First-principles data

LaFeSi in #129 by r2SCAN+SOC => electronic density of states near the Fermi level (within about 0.2 eV) 0.918 states/eV per atom
PtRh$_4$ in #87 by SCAN => electronic density of states near the Fermi level (within about 0.2 eV) 1.360 states/eV per atom
HfV$_2$C$_2$ in #44 by r²SCAN => calculated energy gap 0.00 eV
LuVN$_2$ in #194 by PET-OMAD-S (machine-learned potential) => average volume per atom 10.2 Å³/atom